DFT results

When gaseous NbF5(PMe3)⁺ (doublet, in loosely held pieces, cation of: pentafluoro(trimethylphosphine)niobium) is calculated with ωB97X-D3(BJ), the d$_{min}$(Nb–F) is 1.830 Å and the r(Nb-P) is 5.133 Å.